Calculations on dmitryivanovite (CaAl₂O₄) with r2SCAN yield a crystallographic density D_x of 3.00 g/cm3, an E_compound − E_competing phases of 10 meV atom⁻¹ and a cohesive energy of 6.26 eV/atom. Experiment gives it a density of 2.981 g/cm³ (298 K).
With HSE06, we obtain for LiLa₂TaO₆ (P2₁/c) a net magnetic moment μ of 0.00 Bohr magnetons per atom.
With r2SCAN, we obtain for Er₂ZnGe₃ (Pnma) a formation energy from the elements of -0.71 eV/atom.
With HSE06, we obtain for AgAlTe₂ (I-42d) a computed min. direct gap of 2.09 eV, a crystallographic density D_x of 5.26 g/cm3 and an E_compound − E_competing phases of -68 meV atom⁻¹. In experiments on AgAlTe2 (I-42d), the band gap is 2.27 eV (chalcopyrite, direct).
Calculations on the (010) surface of Sr3In2Ge (Cmcm) with r2SCAN+rVV10 yield a surface energy γ of 0.48 J/m².
Calculations on Na₃GeTaSi₃O₁₂ (Cc) with r2SCAN yield a rigidity modulus of 61 GPa and a Young modulus of 156 GPa.
With Boltzmann equation in r2SCAN, we obtain for MgCdZn₂Te₄ (I-42m) a coherence fraction κ_C/(κ_P + κ_C) at 300 K from r2SCAN BTE calculations of 1.00 %, a κ_L,max/κ_L,min at 300 K (r2SCAN, BTE) of 1.07, a lattice thermal conductivity along the least conductive direction at 300 K (BTE, r2SCAN) of 6.18 W/m·K, a mean relative phonon linewidth at 300 K (BTE, r2SCAN) of 1.10 % and a direction-averaged lattice contribution to the thermal conductivity at 300 K from Boltzmann transport theory at the r2SCAN level of 6.48 W/m·K.
Calculations on HoCo₄Ni (P-6m2) with r2SCAN yield a formation energy from the elements of -0.13 eV/atom.
With r2SCAN, for the best-conducting or the mean polarisation, we obtain for SrMg₂Zn₄ (Immm) a lowest plasmon energy ħω_p (highest-conductivity or averaged polarization) of 11.63 eV.
With Boltzmann equation in r2SCAN, we obtain for Mg2Cd3SeS4 (I-4m2) a κ_L,max/κ_L,min at 300 K (r2SCAN, BTE) of 1.65, a lattice thermal conductivity along the least conductive direction at 300 K (BTE, r2SCAN) of 5.21 W/m·K, a r2SCAN average phonon linewidth-to-frequency ratio at 300 K of 1.0 % and a direction-averaged lattice contribution to the thermal conductivity at 300 K from Boltzmann transport theory at the r2SCAN level of 7.47 W/m·K.
Calculations on the (103) surface of SrZn2Sb2 (I4/mmm) with r2SCAN yield a surface energy γ of 0.30 J/m².
With rev-vdW-DF2, we obtain for SrTe₂ (I4/mcm) a cell volume per atom of 34.3 A^3/atom.